First-principles data

* gas-phase dissociation GeCl4(PMe3) → GeCl3(PMe3) + Cl: r2SCAN-D4//ωB97X-D3(BJ) (remark: not checked against measurements) ΔE_diss(0 K) 3.13 eV
* (2×2)-O/Ru(0001) (0.25 ML, hcp hollow), C atom (bonded to 3 H and C) of intact adsorbed EtOH, adsorbate coverage of 0.99 per nm²: RPBE ΔSCF on r2SCAN+rVV10 geometries (remark: the hole is probably overscreened in this small cell) C 1s binding energy (referenced to the Fermi level, calibrated to one measured line) 285.15 eV
* clean Pt(111), reaction MoCp2H2 → MoH2(C5H5)* + C5H5* (MoCp2H2 = bis(cyclopentadienyl)dihydridomolybdenum), 1.07 nm² supercell, gas pressure 10 Pa: transition-state theory on r2SCAN+rVV10 (remark: this method missed its lab check on sticking probabilities; a higher saddle may lie on the way; its electronic state is in doubt; the adsorbed molecule has a nearly broken bond; the path was followed in a higher electronic state) Arrhenius activation energy referenced to the adsorbed state at 250 °C 0.41 eV, log10 of the prefactor of the reaction from the adsorbed state in s⁻¹ at 250 °C 13.7, log10 k_fwd (k_fwd in s⁻¹, adsorbed reactant) at 250 °C 9.7
* clean TiN(100) surface, bis(cyclopentadienyl)ruthenium adsorbed on a full inhibitor layer of aniline (bound by aniline → C6H6N* + ½ H2; 4.5 per nm²), supercell area of 1.78 nm²: transition-state theory on rev-vdW-DF2//r2SCAN+rVV10 (remark: not checked against measurements; its electronic state is in doubt; with estimated vibrations) Arrhenius activation energy for molecular desorption (250 °C) 0.36 eV, log10 k_des (k_des in s⁻¹) for desorption of the intact molecule at 150 °C 11.9, log10 k_des (k_des in s⁻¹) for desorption of the intact molecule at 250 °C 12.8
* silanol-terminated SiO2(101) in the α-cristobalite structure, αOH = 4.9 OH/nm² (single silanols only), reaction O-Hf(NEtMe)3* + N2H4 → O-Hf(NEtMe)2(NHNH2)* + HNEtMe (co-reactant's ligand exchange; following O-H* + Hf(NEtMe)4 → O-Hf(NEtMe)3* + HNEtMe; the grafted Hf is bonded to one O and one OH of the surface), surface supercell of 1.63 nm²: r2SCAN+rVV10 d(H–N) at the TS (bond formed) 1.36 Å, d(Hf–N) at the TS (bond formed) 2.30 Å, R(N-H) in the transition-state geometry, bond broken 1.26 Å, R(Hf-N) in the transition-state geometry, bond broken 2.25 Å, νi(TS), lower bound 1220 cm⁻¹
* reaction MoO2Br2(g) + 5/3 Si3H8(g) → MoSi2(s) + SiBr2(g) + 2 SiO(g) + 20/3 H2(g): r2SCAN+rVV10//rev-vdW-DF2 (remark: this method missed its lab check, putting depositions too far uphill) ΔEel for the reaction 1.88 eV, ΔrG at 200 °C, pi = 1 bar for every gas -2.21 eV, ΔrG at 300 °C, pi = 1 bar for every gas -2.98 eV, ΔrG at 400 °C, pi = 1 bar for every gas -3.75 eV
* gaseous RhCp(thf), name: (cyclopentadienyl)(tetrahydrofuran)rhodium: PBE0-D3(BJ)//ωB97X-D3(BJ) (remark: not checked against measurements) vertical ionization potential 5.95 eV, IE_ad 5.49 eV
* (Ca, Ti)-codoped w-AlN with Ca on 8.33% and Ti on 8.33% of cation sites, (0001)-oriented film at -1% biaxial strain, single Al40Ca4Ti4N48 special quasirandom structure: r2SCAN+rVV10 effective coordination number of N 3.7, mean bond length of nitrogen atoms 1.896 Å
* step in which adsorbed NbF5 and adsorbed SiH3 react to give adsorbed NbF4 and adsorbed SiH3F on Si-terminated NbSi2(10-12): rev-vdW-DF2 (remark: this method missed its lab check; the saddle is only one stage's, and another may be higher; a lower path, on which other bonds change too, may exist; DFT didn't follow the whole path) Ea relative to separately adsorbed reactants 0.84 eV
* neutral He atom interacting with a neutral Sc atom in vacuum, lowest-energy state found, separate α and β spatial orbitals: scalar-relativistic r2SCAN (remark: spin-contaminated, so the true ground state's may differ) N↑ − N↓ at 1.2 Å separation 1, N↑ − N↓ at 1.3 Å separation 1, N↑ − N↓ at 1.4 Å separation 1, N↑ − N↓ at 1.5 Å separation 1, N↑ − N↓ at 1.6 Å separation 1, N↑ − N↓ at 1.8 Å separation 1
* hafnium monosilicide [No. 62]: r2SCAN + defect scattering theory (remark: not checked against measurements; only the initial slope, as a whole at.% may add far less; spin-orbit coupling would change it) vacancy resistivity per at.% of Hf in excess of stoichiometry, dilute limit, for vacant Si sites 199 uOhm cm
* gaseous bis(tert-butylamino)silane (SiH2(NHtBu)2), N atom (bonded to H, C and Si; one of 2 alike), free molecule: r2SCAN ΔSCF on r2SCAN+rVV10 geometries N 1s ionization potential (IP, relative to vacuum, aligned to one experimental line) 403.54 eV, N 1s XPS peak shift in binding energy, referenced to N with 3 bonded H neighbours in NH3 vapour -1.98 eV, initial-state contribution to the nitrogen 1s chemical shift from nitrogen with 3 bonded hydrogen neighbours in NH3 vapour -0.29 eV, final-state contribution to the N 1s core-level shift relative to N bonded to 3 H in gas-phase NH3 -1.69 eV
* silicon nitride wet-etch step in which aqueous HF with H3PO4 breaks the Si-N bond of the model cluster Si(NH2)2(OH)-NHSiH3, associative reaction path, 1 M etchant as a preformed complex, 3 added explicit waters: ωB97M-V/SMD//B3LYP-D4 (remark: this method missed its lab check) ΔG of the product complex vs. separated reactants (25 °C) -118.8 kJ mol⁻¹
* Si0.5Ge0.5(100)-(2×1), with one H on each dimer atom, etch step (*Ge)2(*SiH)GeH + NF2(g) → (*Ge)2(*SiH)Ge• + NHF2(g) (NF2• taking H), 1.22 nm² cell: r2SCAN+rVV10 (remark: one random arrangement of the alloy) change in zero-point energy from the adsorbed reactant to the transition state -0.05 eV, zero-point correction to the barrier measured from the separated reactants -0.03 eV, zero-point contribution to the adsorption energy of the reactant 0.02 eV, zero-point energy correction to the reaction energy from separated reactants to separated products 0.16 eV
* FSG (SiOF) with 7 at.% F (modeled as Si36F8O68), one NH3 molecule, at the diffusion-path bottleneck for a single cell, surrounding ring of 10 Si and 10 O, nearest atom of the undisturbed glass 1.72 Å from the centre, closest gas–glass pair N–Si at 2.00 Å: PBE0-D3(BJ) on r2SCAN+rVV10 geometries (remark: not checked against measurements; the glass is a bond-switching model) ETS − E_gas for permeation (TS: highest point of the easiest path through the glass, gas: free-gas reference state) 0.25 eV, Ea for diffusion (highest transition state on the easiest route through the glass vs. the most stable site) 0.70 eV
* β-Si3N4(0001) with 6.0 OH and 6.0 NH per nm², (cyclopentadienyl)trimethoxohafnium adsorbed, 1.50 nm² cell, gas at 10 Pa: transition-state theory on optB88-vdW//r2SCAN+rVV10 (remark: not checked against measurements; the slab has a lower form) log10 of the equilibrium site occupancy (fraction of sites) by the intact molecule at 250 °C, neglecting reactions -5.5
* gaseous NbCl5(CO): PBE0-D3(BJ) dipole moment 1.16 D, ε_HOMO -8.76 eV, calculated frontier orbital energy gap 4.58 eV, zero-point vibrational energy 37.5 kJ mol⁻¹, S° at T = 298 K 448 J/(mol K), strongest IR band position (harmonic) 396 cm⁻¹
* all-amorphous HfO2-on-SiO2 stack, Si atom (bonded to 1 H at 1.46 Å and 3 O at 1.61 to 1.65 Å; bonded to the added H; 1.8 Å into the amorphous SiO2 from the interface) at interstitial H (charge -1; 3.0 Å into the amorphous SiO2 from the interface) in a stack: PBEsol ΔSCF on HSE06 geometries (remark: atoms' shifts narrowly missed their lab check; one small model of the interface; includes a wider rearrangement of the stack; the frozen core made Si's shifts 12% too large in test molecules) XPS binding-energy shift of Si 2p from the same atom's defect-free value -0.97 eV, initial-state contribution to the Si 2p core-level shift relative to the same atom without the defect -0.90 eV, Si 2p ΔBE, final-state part (with defect minus without, same atom) -0.07 eV
* (Ba + Ta)-doped rutile TiO2 (16-f.u. cell, Ti sites substituted with 1 Ba and 2 Ta), lowest-energy arrangement identified, zero stress, space group P1, ideal rutile cell setting with a ≤ b: DFT-PBEsol (remark: not checked against measurements; the rutile cell is partly reconstructed; the rutile cell can't hold a distortion that may lower it; undoped rutile TiO2 comes out much too soft; includes local shifts around the defects) site-averaged Ti polar displacement δa 0.111 Å, mean Ti polar displacement along the b axis 0.111 Å, mean Ti polar displacement along the c axis 0.059 Å
* gas-phase addition pathway from MoOF4 + SiH2Cl2 to Mo(SiH2ClO)ClF4: transition-state theory with Eckart tunneling on ωB97M-V//ωB97X-D3(BJ) (remark: not checked against measurements; may be far slower at low pressure) log₁₀ of the second-order rate constant (cm³ molecule⁻¹ s⁻¹) in the infinite-pressure limit at 100 °C -31.9, log₁₀ of the second-order rate constant (cm³ molecule⁻¹ s⁻¹) in the infinite-pressure limit at 200 °C -28.3, log₁₀ of the second-order rate constant (cm³ molecule⁻¹ s⁻¹) in the infinite-pressure limit at 300 °C -25.9, log₁₀ of the second-order rate constant (cm³ molecule⁻¹ s⁻¹) in the infinite-pressure limit at 400 °C -24.2
* rhombohedral BTO [No. 160], substitutional chlorine impurity at the oxygen site: hybrid DFT (HSE06) (remark: this charge state isn't settled) d_min(Cl–Ti), q = +1 2.36 Å, chlorine displacement from the lattice site in the +1 charge state 0.06 Å, d_min(Cl–Ti), q = 0 2.34 Å, chlorine displacement from the lattice site in the 0 charge state 0.05 Å
* Zr2Ni2Sn [No. 127], geometry optimized at the r²SCAN level: LAK + Boltzmann transport with a constant mean free path (remark: the same calculation in r2SCAN missed its lab check; the mean Hall coefficient's sign depends on the scattering that is assumed; so anisotropic that a polycrystal's value can lie far from the mean) ordinary Hall effect (OHE) coefficient in a weak a-axis magnetic field at 295 K (negative for electrons) 0.879 ×10⁻¹⁰ m³/C, ordinary Hall resistivity per unit field ρH/B at 295 K for weak B along c (negative for electron-like conduction) 5.39 ×10⁻¹⁰ m³/C, orientation-averaged normal Hall coefficient at 295 K (low field, negative for n-type conduction) 2.38 ×10⁻¹⁰ m³/C
* F_i in a-In-Ga-Zn-O (In:Ga:Zn = 2:1:3), mean over sites, EF = Ec, versus ½F2: DD-PBE0 (remark: a learned potential made the glass; not checked against measurements) ΔEf (charge -1) -3.31 eV
* neutral K atom interacting with a neutral Lu atom in vacuum, lowest state found, E(AB) − E(A) − E(B): scalar-relativistic PBE0 (remark: not checked against measurements) interaction potential at an internuclear distance of 0.7 Å 573.5 eV, interaction potential at an internuclear distance of 0.8 Å 349.9 eV, interaction potential at an internuclear distance of 0.9 Å 218.5 eV, interaction potential at an internuclear distance of 1 Å 141.7 eV, interaction potential at an internuclear distance of 1.1 Å 93.86 eV, interaction potential at an internuclear distance of 1.2 Å 63.75 eV
* monoclinic ZrO2(-111), hydroxylated (4.5 bridging OH per nm²), reaction O-H* + HfCp2Me2 → O-Hf(C5H5)2Me* + CH4 (HfCp2Me2 = bis(cyclopentadienyl)dimethylhafnium), supercell area of 1.33 nm²: optB88-vdW//r2SCAN+rVV10 (remark: r2SCAN+rVV10 missed its lab check on barriers) saddle-point energy relative to the isolated reactants -0.68 eV
* gaseous NbS⁺, triplet, cation of: niobium monosulfide: ωB97X-D3(BJ) d(Nb–S) 2.069 Å
* AlCl2I(ads) → AlCl2(ads) + I(ads) on Al-terminated θ-phase CuAl2(001): optB88-vdW//rev-vdW-DF2 (remark: the same calculation in rev-vdW-DF2 missed its lab check) activation energy (Ea) relative to the adsorbed reactant state 0.32 eV, Ea,app (from the gas-phase reactant) -1.77 eV
* scission of CNH* into CN* and H* on Si-terminated MnP-type RhSi(011) (cell axes ordered b < a < c): rev-vdW-DF2 length of the breaking N-H bond in the transition state 1.33 Å, magnitude of the imaginary frequency at the transition state in the rigid-slab approximation 1008 cm⁻¹, net charge on the adsorbate at the saddle point (Bader partitioning) -0.60 e, ZPVE correction to the forward barrier height -0.22 eV
* Yb substituting for Al at the 180° domain wall on (21-30) in wurtzite AlN, IDB* inversion domain boundary, kinks every 2½ unit cells, wall step by motion of these kinks, defect charge 0, 1 defect per 82 Å² of wall: PBEsol on r2SCAN+rVV10 geometries (remark: not checked against measurements) domain-wall binding energy of the defect (positive = bound) 0.059 eV, absolute energy difference between the two domains 0.000 eV
* SiF4/hydroxylated anatase TiO2(001), terminal OH density 4.7 nm⁻², non-dissociative adsorption, θ = 0.78 nm⁻²: ωB97M-V//r2SCAN+rVV10 (remark: not checked against measurements; distant slab atoms move, so it may depend on the cell's size; the real surface's reconstruction is left out) adsorption energy, negative when adsorption is favourable -1.16 eV
* AlN(10-10) with all Al on-top sites singly occupied by NH2 and all N on-top sites by H, band of the symmetric N-H stretch of weakly hydrogen-bonded NH2 bonded to Al and Hf (one mode per cell) at the reacting site after the step N-H* + Hf(NEtMe)4 → N-Hf(NEtMe)3* + HNEtMe, simulation cell of 0.9 nm²: rev-vdW-DF2 (remark: the product may have lower forms) mean bond length ⟨r⟩ of the stretching bonds 1.032 Å
* monolayer of MoS2, one impact of a neutral 15 eV Ar atom, incident along the normal, on a line that passes 1.44 Å from S at the top and 1.89 Å from S at the top, slab at 0 K: PBEsol molecular dynamics (remark: not checked against measurements; one trajectory, not a mean) KE of reflected Ar 5.04 eV, reflected Ar energy as a percentage of its incident energy 33.6 %